Simulation summary

Q: What does HSE06 give for a Pd_i center in hexagonal GaN (in the lowest form on its migration path) (remark: a rival form or path lies close; the supercell may bias an open shell's anisotropy; not checked against measurements)?
A: The lowest diagonal component of the elastic dipole tensor in its principal axes, for charge state +2 and a Fermi level at the valence band edge (positive if it swells the crystal) is 20.3 eV, the middle eigenvalue of the elastic dipole tensor, charge state +2, EF at the valence band maximum (positive for lattice expansion) is 23.4 eV and the largest principal value of the elastic dipole tensor in charge state +2 with the Fermi level at the VBM (positive for lattice expansion) is 25.0 eV.